Computed values

## amorphous InGaZn4O7 capped with amorphous HfO2, added In atom (bonded to 5 O at 2.02 to 2.22 Å; 0.6 Å into the amorphous HfO2 from the interface) at In on Hf's site (charge +1; 0.6 Å into the amorphous HfO2 from the interface) in a stack
r2SCAN ΔSCF on HSE06 geometries results
remark: atoms' shifts narrowly missed their lab check; one small model of the interface; includes a wider rearrangement of the stack; includes this model's interface dipole
core-level In 3d binding-energy shift (relative to the mean line inside the amorphous InGaZn4O7 without the defect): -0.21 eV